First-principles data

* TaMnCo2 (Fm-3m), (110) face, t_film = 4.2 Å: HISS near-Fermi-level density of states (DOS, window half-width ≈ 0.2 eV) 0.247 states/eV per atom, DOS spin polarization near EF 39.34 %, maximum local spin moment 4.282 Bohr magnetons
* Hf2ZrTiTe8 (C2/m), atomically thin sheet, 2L: HSE03 near-Fermi-level density of states (DOS, window half-width ≈ 0.2 eV) 0.196 states/eV per atom
* MgO (P63mc), (11-20) face, t_film = 8.1 Å: SevenNet-l3i5 (machine-learned potential) E_surf 1.28 J m-2 [experimental value: MgO (Fm-3m): mean surface energy = 1 J/m² (298 K, in vacuum)]
* KAg2SbSe4 (I-42m), (100) face, t_film = 7.0 Å: GGA-PBEsol E_vac − E_VBM 4.82 eV